Computed values

With RPBE//rev-vdW-DF2, we obtain for the reaction Rh(CH2CHCH2)3* → Rh(CH2CHCH2)2* + CH2CHCH2* on Rh(211) precovered with 7.9 NH per nm² (1.78 nm² cell) an energy of the transition state relative to the gas-phase reactant of 1.21 eV.
With r2SCAN+rVV10//rev-vdW-DF2, we obtain for H transfer to the surface (SiH₂I₂* → SiHI₂* + H*) on the Si-terminated NbSi₂(101̄2) slab with a preadsorbed I layer of 5.2 atoms nm⁻² (in-plane cell area 1.53 nm²) (remark: the same calculation in rev-vdW-DF2 missed its lab check on clean surfaces' barriers; the surface itself rearranges; any barrier to entering the layer is left out) an energy of the transition state relative to the gas-phase reactant of 0.04 eV.
With RPBE//rev-vdW-DF2, we obtain for the reaction Co(Me-amd)2* → Co(CH3NC(CH3)NCH2)(Me-amd)* + H* on Co/Si-terminated CoSi(100) precovered with 3.8 I per nm² (1.56 nm² cell, Me-amd: N,N'-dimethylacetamidinate) (remark: the barrier may be far too high, as the path may not begin at the reactant's lowest pose; the search may have missed a lower arrangement of the layer; any barrier to entering the layer is left out) an energy of the transition state relative to the gas-phase reactant of 0.92 eV.
Calculations on Cl transfer to the surface (SiCl₄* → SiCl₃* + Cl*) on the Si-terminated Mo₃Si(110) slab with a preadsorbed O layer of 16.3 atoms nm⁻² (in-plane cell area 1.35 nm²) with r2SCAN+rVV10//rev-vdW-DF2 (remark: the same calculation in rev-vdW-DF2 missed its lab check on clean surfaces' barriers; the barrier may be too high, as the path starts above the reactants' lowest state; the surface itself rearranges; counts from the reactant's rearranged layer; the top may be too high, as its layer is in a higher form than the reactant's; the search may have missed a lower arrangement of the layer; may include a further rebuilding of the surface; the barrier may be too low, as DFT didn't follow the whole path; a lower path may have been missed) yield an energy of the transition state relative to the gas-phase reactant of 1.09 eV.
Calculations on the elementary step HCHO* ⟶ HCO* + H* on a Ru(0001) surface precovered with hexafluoroacetylacetonate at 1.3 nm⁻² (1.59 nm² cell, hfac: hexafluoroacetylacetonate) with rev-vdW-DF2 (remark: this method missed its lab check on clean surfaces' barriers; any barrier to entering the layer is left out) yield an energy of the transition state relative to the gas-phase reactant of -1.33 eV.
Calculations on the reaction Mo(PhEt)2* → Mo(PhEt)* + PhEt* on Mo(110) precovered with 9.1 O per nm² (1.75 nm² cell, PhEt: ethylbenzene) with RPBE//rev-vdW-DF2 (remark: the path may rise further; any barrier to entering the layer is left out; only an estimate, as no saddle converged) yield an energy of the transition state relative to the gas-phase reactant of 1.78 eV.
Calculations on the reaction NiCp(NO)* → Ni(NO)* + (Cp)* on Ni-terminated δ-Ni2Si(100) (axes b < a < c) precovered with 7.6 H per nm² (in-plane cell area 1.05 nm²) with optB88-vdW//rev-vdW-DF2 (remark: the same calculation in rev-vdW-DF2 missed its lab check on clean surfaces' barriers; the barrier may be too high, as the path starts above the reactants' lowest state; the layer rearranges into a higher form than its reference, and a lower one may exist) yield an energy of the transition state relative to the gas-phase reactant of -0.82 eV.
Calculations on Cl transfer to the surface (SiH₂Cl₂* → SiH₂Cl* + Cl*) on the Si-terminated TaSi₂(101̄2) slab with a preadsorbed I layer of 6.5 atoms nm⁻² (in-plane cell area 1.53 nm²) with r2SCAN+rVV10//rev-vdW-DF2 (remark: the same calculation in rev-vdW-DF2 missed its lab check on clean surfaces' barriers; the layer rearranges into a higher form than its reference, and a lower one may exist; the search may have missed a lower arrangement of the layer) yield an energy of the transition state relative to the gas-phase reactant of 1.84 eV.
With r2SCAN+rVV10//rev-vdW-DF2, we obtain for the surface reaction SiH₂Cl₂* → SiHCl₂* + H* on silicon-terminated NiSi₂(111) precovered with 1.7 PF₃/nm² (in-plane cell area 1.15 nm²) (remark: the same calculation in rev-vdW-DF2 missed its lab check on clean surfaces' barriers) an energy of the transition state relative to the gas-phase reactant of 0.16 eV and an energy of the transition state less that on the clean surface, both relative to the gas of -0.03 eV.
Calculations on the surface reaction SiCl₃I_ads → SiCl₃_ads + I_ads on C54-type TiSi₂(131) terminated by both Si and Ti atoms (axis convention a < b < c) with rev-vdW-DF2 (remark: this method missed its lab check; it probably has a faster way to split) yield an energy of the transition state relative to the gas-phase reactant of -2.10 eV.
With RPBE//rev-vdW-DF2, we obtain for the reaction Cu(P(CH3)3)(Cp)* → Cu(Cp)* + P(CH3)3* on Al-terminated θ-CuAl2(001) precovered with 3.3 (Cp) per nm² (in-plane cell area 1.83 nm²) (remark: the barrier may be far too high, as the path may not begin at the reactant's lowest pose; the layer rearranges into a higher form than its reference, and a lower one may exist; the search may have missed a lower arrangement of the layer) an energy of the transition state relative to the gas-phase reactant of 2.75 eV.
Calculations on the reaction WO2Cl2* → WOCl2* + O* on Si-terminated tetragonal WSi2(112) precovered with 4.8 CH3 per nm² (1.24 nm² cell) with RPBE//rev-vdW-DF2 (remark: the saddle has no imaginary mode on a rigid slab; the surface itself rearranges; the layer rearranges into a higher form than its reference, and a lower one may exist) yield an energy of the transition state relative to the gas-phase reactant of 1.41 eV and an energy of the transition state less that on the clean surface, both relative to the gas of 1.68 eV.
Calculations on the reaction Ir(EtCp)(cod)* → Ir(cyclo[CCH2CH2CHCHCH2CH2CH])(EtCp)* + H* on Ir(211) precovered with 7.7 O per nm² (1.82 nm² cell, cod: 1,5-cyclooctadiene) with RPBE//rev-vdW-DF2 (remark: the barrier may be too high, as the path starts above the reactants' lowest state; any barrier to entering the layer is left out) yield an energy of the transition state relative to the gas-phase reactant of 2.40 eV.
With RPBE//rev-vdW-DF2, we obtain for the reaction Al(N(CH3)2)3* → Al(N(CH3)2)2* + N(CH3)2* on Al-terminated RuAl(100) precovered with 14.9 Al per nm² (in-plane cell area 1.61 nm²) (remark: the layer is metastable) an energy of the transition state relative to the gas-phase reactant of 0.06 eV and an energy of the transition state less that on the clean surface, both relative to the gas of 0.57 eV.
With RPBE//rev-vdW-DF2, we obtain for the reaction SiH3Cl* → SiH2Cl* + H* on Si-terminated tetragonal MoSi2(112) precovered with 19.4 Mo per nm² (1.24 nm² cell) (remark: the path may rise further; only an estimate, as no saddle converged) an energy of the transition state relative to the gas-phase reactant of -0.06 eV.
Calculations on the reaction Ni(dmap)2* → Ni(dmap)* + dmap* on Al/Ni-terminated NiAl(110) precovered with 7.3 CH3 per nm² (1.64 nm² cell, dmap: 1-dimethylamino-2-propoxide) with RPBE//rev-vdW-DF2 (remark: only an estimate, as no saddle converged; DFT didn't follow the whole path) yield an energy of the transition state relative to the gas-phase reactant of 3.35 eV.
With rev-vdW-DF2, we obtain for SiCl₄(ads) → SiCl₃(ads) + Cl(ads) on Si-terminated RhSi(011), MnP structure with axes b < a < c, at an F precoverage of 10.1 nm⁻² (in-plane cell area 1.58 nm²) (remark: this method missed its lab check on clean surfaces' barriers; the layer has a lower arrangement that the search missed; the saddle has no imaginary mode on a rigid slab; the surface itself rearranges; counts from the reactant's rearranged layer; the top may be too high, as its layer is in a higher form than the reactant's; may include a further rebuilding of the surface; the saddle is mainly another motion than the bond's breaking) an energy of the transition state relative to the gas-phase reactant of 1.67 eV and an energy of the transition state less that on the clean surface, both relative to the gas of 1.22 eV.
Calculations on the reaction ScI3* → ScI2* + I* on Al/Sc-terminated Al3Sc(111) precovered with 10.3 Sc per nm² (1.16 nm² cell) with optB88-vdW//rev-vdW-DF2 (remark: the same calculation in rev-vdW-DF2 missed its lab check on clean surfaces' barriers; the saddle has no imaginary mode on a rigid slab) yield an energy of the transition state relative to the gas-phase reactant of -4.32 eV and an energy of the transition state less that on the clean surface, both relative to the gas of -1.38 eV.
With optB88-vdW//rev-vdW-DF2, we obtain for the reaction Pt(CH3)2(CO)2* → Pt(CH3)(CO)2* + CH3* on Si-terminated PtSi(011) (axes b < a < c) precovered with 5.7 Cl per nm² (in-plane cell area 1.58 nm²) (remark: the same calculation in rev-vdW-DF2 missed its lab check on clean surfaces' barriers) an energy of the transition state relative to the gas-phase reactant of 1.31 eV.
With optB88-vdW//rev-vdW-DF2, we obtain for Co(CH₂CHCH₂)(CO)₃* → Co(CH₂CHCH₂)(CO)₂* + CO* on Co/Si-terminated CoSi₂(110) (remark: the same calculation in rev-vdW-DF2 missed its lab check; DFT didn't follow the whole path) an energy of the transition state relative to the gas-phase reactant of -0.51 eV.
With RPBE//rev-vdW-DF2, we obtain for Ni(PF₃)₄* → Ni(PF₃)₃* + PF₃* on the (111) face of NiSi, Ni/Si-terminated, with 2.6 H nm⁻² preadsorbed (in-plane cell area 1.54 nm²) an energy of the transition state relative to the gas-phase reactant of 1.63 eV.
With r2SCAN+rVV10//rev-vdW-DF2, we obtain for the dissociation of adsorbed SiH₃Cl into adsorbed SiH₂Cl and adsorbed H on the Si-terminated (011) surface of IrSi (b < a < c setting) precovered with 8.9 Cl per nm² (in-plane cell area 1.57 nm²) (remark: the same calculation in rev-vdW-DF2 missed its lab check on clean surfaces' barriers; the saddle has no imaginary mode on a rigid slab; any barrier to entering the layer is left out; DFT didn't follow the whole path) an energy of the transition state relative to the gas-phase reactant of 0.28 eV.